{"compound": "Sc3CuAl3Ge2 (scandium copper aluminum germanide)", "space_group": "P-62m", "method": "r²SCAN", "spectral reflectance R(λ) at 450 nm [%]": 51, "spectral reflectance R(λ) at 550 nm [%]": 55, "spectral reflectance R(λ) at 633 nm [%]": 56, "spectral reflectance R(λ) at 650 nm [%]": 56}
{"compound": "La2Ni3CuGe4 (lanthanum nickel copper germanide)", "space_group": "P-4m2", "method": "r²SCAN", "spectral reflectance R(λ) at 450 nm [%]": 39, "spectral reflectance R(λ) at 550 nm [%]": 44, "spectral reflectance R(λ) at 633 nm [%]": 43, "spectral reflectance R(λ) at 650 nm [%]": 45}
{"compound": "CaLa2Pd4Ge3 (calcium lanthanum palladium germanide)", "space_group": "P-4m2", "method": "r²SCAN", "spectral reflectance R(λ) at 450 nm [%]": 41, "spectral reflectance R(λ) at 550 nm [%]": 44, "spectral reflectance R(λ) at 633 nm [%]": 47, "spectral reflectance R(λ) at 650 nm [%]": 48}
{"compound": "Ca3PtN (calcium platinum nitride)", "space_group": "Pnma", "method": "r²SCAN", "spectral reflectance R(λ) at 450 nm [%]": 39, "spectral reflectance R(λ) at 550 nm [%]": 23, "spectral reflectance R(λ) at 633 nm [%]": 27, "spectral reflectance R(λ) at 650 nm [%]": 28}
{"compound": "Ta2MnCo3", "space_group": "R-3m", "method": "r²SCAN", "spectral reflectance R(λ) at 450 nm [%]": 57, "spectral reflectance R(λ) at 550 nm [%]": 60, "spectral reflectance R(λ) at 633 nm [%]": 63, "spectral reflectance R(λ) at 650 nm [%]": 64}
{"compound": "AuSb2As", "space_group": "Cm", "method": "r²SCAN", "spectral reflectance R(λ) at 450 nm [%]": 77, "spectral reflectance R(λ) at 550 nm [%]": 76, "spectral reflectance R(λ) at 633 nm [%]": 72, "spectral reflectance R(λ) at 650 nm [%]": 72}
{"compound": "Y4S3 (yttrium sulfide)", "space_group": "C2/m", "method": "r²SCAN", "spectral reflectance R(λ) at 450 nm [%]": 49, "spectral reflectance R(λ) at 550 nm [%]": 63, "spectral reflectance R(λ) at 633 nm [%]": 62, "spectral reflectance R(λ) at 650 nm [%]": 62}
{"compound": "B2 LuRh", "method": "r²SCAN", "spectral reflectance R(λ) at 450 nm [%]": 23, "spectral reflectance R(λ) at 550 nm [%]": 54, "spectral reflectance R(λ) at 633 nm [%]": 58, "spectral reflectance R(λ) at 650 nm [%]": 60}